Calculated properties

r2SCAN run on cubic PtAl2 (platinum dialuminide) (Fm-3m, no. 225), fluorite structure, [100] tension at a constant hydrostatic pressure of 4 GPa, other stress components relaxed, stress and strain relative to the hydrostatic state finished: frequency of the softest non-translational phonon mode in a small supercell under 7.5% tensile strain (negative values denote imaginary modes) = 1.41 THz
HSE06 on r2SCAN geometries run on a-InGaZnO (In:Ga:Zn = 1:1:4), O atom (neighbours Ga at 1.85 Å (which has 4 O), Zn at 1.97 Å (3 O), In at 2.10 Å (5 O); 2.73 Å from the defect) at an O vacancy holding one H (charge +1; as H on metal; the missing O was bonded to 1 In and 2 Zn; nearest metals Zn at 1.7 Å, Zn at 1.7 Å, Zn at 2.8 Å, In at 3.0 Å and In at 3.3 Å) (remark: such values missed their lab check; a learned potential made the glass; includes a lasting rearrangement of the glass) finished: ¹⁷O quadrupolar coupling constant C_Q = 4.45 MHz, EFG asymmetry parameter η = 0.83
r2SCAN ΔSCF on r2SCAN+rVV10 geometries run on a-InGaZnO4 with OH coverage of 6.9 nm⁻², C atom (in C4H13HfN2O; bonded to 3 H and N; one of 4 alike) of the adsorbed product of the step O-Hf(NMe2)3* + H2O → O-Hf(NMe2)2(OH)* + HNMe2 (earlier: Hf(NMe2)4 binds at O-H and loses NMe2 as HNMe2), coverage = 0.86/nm2 (remark: not checked against measurements; one small patch, and a learned potential made the glass; the surface is metastable, as it has a lower form; the product may have lower forms) finished: C 1s binding-energy shift relative to gas-phase Hf(NMe2)4 (C bonded to 3 H and N), averaged over 8 atoms of this kind = -0.34 eV, ground-state (initial-state) contribution to the C 1s binding-energy shift relative to C bonded to 3 H and N in gaseous Hf(NMe2)4, averaged over 8 such atoms = 0.36 eV, ΔBE_final(C 1s) vs. gas-phase TDMAHf, C with 3 H and N neighbours, mean over 8 such atoms = -0.70 eV
r2SCAN run on interstitial H near the interface of pseudomorphic Ge on Si(001), 0.0 Å into the Si from interface 1, bonded to 1 Ge + 1 Si at charge +1, bonded to 1 Si at charge -1, Fermi level at the VBM of Ge, against H2 molecules (remark: one site in one model; not checked against measurements) finished: formation energy of the defect with charge q = +1 = 1.93 eV, formation energy of the defect with charge q = 0 = 1.91 eV, formation energy of the defect with charge q = -1 = 1.38 eV
PBEsol ΔSCF on r2SCAN+rVV10 geometries run on OH-terminated anatase TiO2(001) (4.7 terminal OH nm⁻²), surface Ti atom (bonded to 5 O, and to Cl of the adsorbate; 1.5 Å below the adsorbate-free surface's top heavy atom) beside the adsorbed product of the step O-H* + TiCl4 → O-TiCl3* + HCl, coverage = 0.78/nm2 (remark: its lab check passed, but had no case like this; the real surface's full reconstruction is left out; its calibration, in a metal, may not carry over; the product may have lower forms; less sure, as electrons probably drifted into a level that the hole pulls down; less sure for a transition metal in a compound) finished: Ti 2p3/2 core-level binding energy (CLBE, from the surface's pre-adsorption vacuum level, aligned to one measured peak) = 463.05 eV
r2SCAN run on cubic Cu (copper) (Fm-3m, no. 225), Co_Cu + C_i defect complex, 108-site supercell, pair separation 4.03 Å, 1 common host neighbor, C coordinated by 6 Cu finished: d_min(C-Cu) = 1.91 Å
HSE06 run on α-quartz silicon dioxide (P3_221, no. 154), C_{O}-P_{Si} complex, charge-state-specific ground-state geometry (remark: not checked against measurements) finished: relaxation volume for q = +1, E_F at the VBM = -0.4 Å3, trace of the relaxation volume tensor for q = +1, E_F at the CBM = 16.4 Å3
r2SCAN+rVV10 run on trisilylamine adsorbed on a free monolayer of WSe2, coverage 0.66 per nm², intact finished: Bader net charge on the adsorbed molecule or its fragments = -0.01 e, vacuum level shift ΔE_vac due to adsorption = -0.01 eV
r2SCAN on r2SCAN+rVV10 geometries run on hydroxylated m-HfO2(-111) with terminal and bridging OH coverages of 2.3 and 2.3 nm⁻², N atom (in C16H40N4Ta; bonded to C and Ta) of reacted Ta(NtBu)(NEt2)3 (turned into C16H40N4Ta (with H from the slab, on O)), coverage = 0.57/nm2 (remark: other products may be lower) finished: Q_Bader of N (ground state) = -1.27 e, Bader charge on N in the core-hole state, including the charge of the hole = -1.15 e, adsorbate Bader electron gain in the core-hole state (overstates charge transfer) = 0.13
PBEsol run on orthorhombic Co2Si (dicobalt silicide) (Pnma, no. 62), randomly located oxygen interstitial defects (O_i), 6.2 per 100 host sites, ferromagnetic initial configuration (remark: any ferromagnetism of this host is weak, and may not be real) finished: average magnitude of the atomic magnetic moments = 0.35 Bohr magnetons, maximum absolute atomic magnetic moment = 1.07 Bohr magnetons
r2SCAN+rVV10//rev-vdW-DF2 run on N2O* → NO* + N* on Mo(110) already carrying 10.7 × 10¹⁴ CO/cm², cell cross-section 1.12 nm^2 (remark: not checked against measurements; an adsorbed state may be short-lived) finished: surface reaction energy ΔE, each adsorbate in its own cell = -1.64 eV
PBEsol run on amorphous Ru35Mo65, melt-quenched (remark: not fully relaxed; a learned potential made the glass) finished: density = 10.9 g/cc
r2SCAN run on Cd-doped Ge (Fd-3m, 3.12 at.% substitutional Cd, 1.4×10²¹ cm⁻³), periodic neutral impurities, r2SCAN lattice of the undoped host, spin-orbit coupling neglected, conduction band minimum taken at the L point (remark: the same calculation in HSE06 missed its lab check; the band edge that is followed isn't the host's outermost in this method) finished: calculated E_g(doped) − E_g(undoped), taken between host-like band edges = -0.277 eV
HSE06 run on oxygen vacancy (V_O) close to the interface of gallium-terminated GaAs(001) with Al2O3, 0.1 Å into the amorphous Al2O3 from interface 2, the lower cation-terminated (001) face of GaAs against Al2O3, at a site bonded to 1 Al + 2 Ga (remark: one site in one model; one charge is only metastable; the glass itself may hold the carrier; this method missed its lab check) finished: E(-1/-2) − E_V, with E_V of amorphous Al2O3 = 4.38 eV, energy from the -1/-2 transition level up to the amorphous Al2O3 CBM = 1.06 eV
scalar-relativistic r2SCAN run on single gas-phase pair of neutral La and Pb atoms, lowest electronic state found, unrestricted calculation finished: expectation value of S² at a separation of 0.4 Å = 0.75, expectation value of S² at a separation of 0.45 Å = 0.75, expectation value of S² at a separation of 0.5 Å = 0.75, expectation value of S² at a separation of 0.6 Å = 0.75, expectation value of S² at a separation of 0.7 Å = 1.77, expectation value of S² at a separation of 0.8 Å = 0.79
HSE06 ΔSCF on r2SCAN geometries run on amorphous oxide of Ga and Zn in the atomic ratio 1:2, Zn atom (neighbours O at 1.92, 1.97, 1.97 and 2.12 Å; nearest metal Ga at 2.79 Å), undefected host, quenched structure no. 6 (remark: not checked against measurements; a learned potential made the glass) finished: XPS chemical shift ΔE_b of the Zn 2p level relative to its mean in the defect-free film = -0.09 eV
HISS run on Si(001)/Si4O5N2 interface, Si dangling bond (backed by three Si, a model of the Pb1 centre) with Sb in place of the Si near the interface, 1.1 angstroms inside the silicon from interface 2 (remark: one site in one model; one charge is only metastable; the same calculation in HSE06 missed its lab check) finished: thermodynamic charge-state transition energy (+2/0) from the top of the silicon valence band = -0.08 eV, thermodynamic charge-state transition energy (+1/0) from the top of the silicon valence band = -0.42 eV
r2SCAN run on MgZnO2 (Pmc2₁) containing 6.6×10²⁰ cm⁻³ Si dopants on Zn sites (Si occupancy of 3.12% of the Zn sites), neutral dopants arranged periodically in an ordered alloy, fixed undoped r2SCAN cell, without spin-orbit interaction (remark: the same calculation in HSE06 missed its lab check) finished: optical bandgap increase with E_F raised rigidly in the undoped host bands to give the same electron count = 1.109 eV, rigid-band conductivity effective mass of the pure host at the same free-electron density = 0.506 mₑ, unscreened plasma energy E_p for an equal density of conduction electrons in the frozen band structure of the undoped crystal = 1.90 eV
r2SCAN run on Pd-segregated Cu(111)/Ti(0001) coincidence interface, solute at the most open Cu position (substitutional), 0.66 nm² per solute, 4:3 matched surface cells, 30° in-plane twist, -0.6% and -0.6% strain on Ti (remark: not checked against measurements; an idealized interface, with no sites tried inside the Ti) finished: energy of the segregated solute minus that of the solute on a substitutional site in bulk Cu = -0.37 eV
RPBE on rescaled r2SCAN geometries run on tetragonal RuO2 (ruthenium oxide) (P4_2/mnm, no. 136), F bound to the Ru vacancy, F with 2 Ru and 2 O neighbors, host O shifted to off-lattice positions (remark: not checked against measurements; run without spin, though r2SCAN would give the crystal moments) finished: binding energy of interstitial fluorine to the vacancy excluding ZPE (positive for attraction) = 1.96 eV, E_b(F–vacancy) for interstitial F (positive = bound, incl. r²SCAN ZPE) = 1.98 eV
DD-PBE0 on HSE06 geometries run on wurtzite gallium(III) nitride (P6_3mc, no. 186), Mn_{Ga}-Va_{N} complex, charge +2, spin 3/2, about Cs symmetry, nucleus: Mn with 3 N at 1.90 to 1.91 Å, part of the defect and with the most spin (remark: not checked against measurements; may be spin-contaminated) finished: nuclear quadrupole coupling constant of ⁵⁵Mn = -83.1 MHz
RPBE run on single Bi adatom on the Rh(110) surface (remark: the same calculation in r2SCAN+rVV10 missed its lab check on barriers) finished: adatom migration barrier for hopping in the most favourable direction = 0.470 eV, activation energy for adatom hopping in the second easiest direction = 1.152 eV, E_a (exchange mechanism, adatom with surface atom) = 1.022 eV
r2SCAN run on tetragonal WSi2 (tungsten disilicide) (I4/mmm, no. 139), He bound to the Si vacancy, He coordinated by 9 Si and 5 W finished: He LVM energy (lowest of 3 modes, fixed host) = 58 meV, He vibrational energy ħω (middle of three modes, frozen host lattice) = 58 meV, highest of the three localised-mode energies of helium (frozen host) = 86 meV
r2SCAN run on tetragonal TiAlN2 (I4_1/amd, no. 141), point defect Os_{Al}, ordered phase of the alloy (remark: not checked against measurements) finished: solution energy of Os relative to bulk Os and bulk Al = 4.02 eV